Calculated properties

gas-phase conversion of SiHI(CH3)2 to SiHI2CH3 via protonolysis by HI with release of CH4 / CCSD(T)//ωB97X-D3(BJ) / ΔH_rxn at 298 K: -77.0 kJ/mol
the gas-phase protolysis Ga(C2H5)(OH)2 + H2O → Ga(OH)3 + C2H6 / CCSD(T)//ωB97X-D3(BJ) / ΔH_rxn at 298 K: -60.8 kJ/mol
the gas-phase protolysis VCl4 + HN(CH3)2 → V(N(CH3)2)Cl3 + HCl / CCSD(T)//ωB97X-D3(BJ) (remark: the same calculation in ωB97M-V missed its lab check on transition metals' reaction enthalpies) / ΔH_rxn at 298 K: -31.2 kJ/mol
gas-phase conversion of ZrHCl3 to ZrH2Cl2 via protonolysis by H2 with release of HCl / PW6B95-D3(BJ)//ωB97X-D3(BJ) (remark: the same calculation in ωB97M-V missed its lab check on transition metals' reaction enthalpies) / ΔH_rxn at 298 K: 203.4 kJ/mol